We ran DFT-r2SCAN on a Fe atom occupying a Mn lattice site (Fe_Mn) in MnGaGe in P4/nmm, tetragonal (1 of 8 replaced) and found that its electronic DOS in a window of about ±0.4 eV centered on the Fermi energy is 0.407 states/eV per atom, its spin polarization near the Fermi level is -16.25 %, its total spin moment per cell is 24.64 Bohr magnetons and its highest spin moment of any atom is 3.404 Bohr magnetons.

We ran optB88-vdW on a neutral vacant Ti site (Vac_Ti) in Ti2TaNbC4 in I4/mmm, tetragonal (32-atom host supercell) and found that its electronic DOS in a window of about ±0.4 eV centered on the Fermi energy is 0.293 states/eV per atom.